Calculations on tetragonal EuFeCoP2 (I-4m2, No. 119) with DFT-PBEsol yield a polycrystalline transverse sound velocity of 3.123 km s⁻¹ and a Debye temperature derived from elastic moduli of 420.8 K.
With DFT (LDA), we obtain for hexagonal RbBrF2 (P63/mmc, No. 194) a computed minimum direct band gap of 2.747 eV.
Calculations on orthorhombic silicon monosulfide (Cmc21, No. 36) with rVV10 yield an average volume per atom of 22.4 Å3/atom.
Calculations on tetragonal Ca2AlC4 (I4/mmm, No. 139) with SevenNet-0 (machine-learned potential) yield a lowest zone-center optical phonon frequency (negative if imaginary) of -102.0 cm^-1.
Calculations on tetragonal IrNiSi (P42/mmc, No. 131) with DFT (r2SCAN) yield an average volume per atom of 13.5 Å3/atom.
Calculations on rhombohedral KLuTe2 (R-3m, No. 166) with PET-OMAD-S+D3(BJ) (machine-learned potential) yield an average volume per atom of 31.5 Å3/atom.
Calculations on tetragonal La3AlO (P4/mmm, No. 123) with WC yield a DOS near E_F (about ±0.2 eV) of 0.978 states/eV per atom.
Calculations on RbCs2P (Fm-3m) with hybrid DFT (HSE06) yield a computed band gap of 1.07 eV.
Calculations on orthorhombic Mg2PdO4 (Cmmm, No. 65) with DFT-PBEsol yield a formation energy from the elements of -1.83 eV/atom.
With DFT-PBEsol, we obtain for Rh3Cu (P4/mmm) a compression modulus of 253 GPa.
Calculations on Nb3MoRu2 (Cmmm) with hybrid DFT (HSE06) yield a compression modulus of 257 GPa.
With PET-OMat-S (machine-learned potential), we obtain for rhombohedral Ag4LiI5 (R-3m, No. 166) an average volume per atom of 28.8 Å3/atom.